| formula | symmetry | system | method | density of states within about 0.4 eV of the Fermi energy [states/eV per atom] |
|---|---|---|---|---|
| Ni₂VSi₃ | P4̄m2, No. 115 | neutral interstitial carbon, simulation box of 24 atoms | HSE06 | 0.333 |
| Cu₃AsS₃Se | Cm, No. 8 | - | r2SCAN | 0.230 |